Computed values

Within r²SCAN, Al3C [P3] is found to have a calculated density of 2.82 g/cm³, a decomposition energy ΔEd (compound minus competing phases) of 128 meV/atom, an atomisation energy per atom of 4.60 eV/atom and a density of states at the Fermi energy of 0.26 per eV per atom. Within r²SCAN, Ru3Si [P63/mmc] is found to have a net spin moment of 0.5 μB per atom. Within r²SCAN, titanium dioxide (TiO2) [P3121] is found to have a calculated density of 2.46 g/cm³, a decomposition energy ΔEd (compound minus competing phases) of 135 meV/atom and an atomisation energy per atom of 6.65 eV/atom. When TiO2 (rutile, P42/mnm) is measured, the density is 4.25 g/cm³ (synthetic) and the cohesive energy is 6.63 eV per atom. HZO (HfZrO4) [P-4m2] was studied in G0W0 with the Bethe-Salpeter equation (from r2SCAN) (remark: estimated for the indirect exciton, with the direct one at 5.99 eV), where its theoretical optical gap E_opt from G_0W_0 plus the Bethe-Salpeter equation equals 5.91 eV.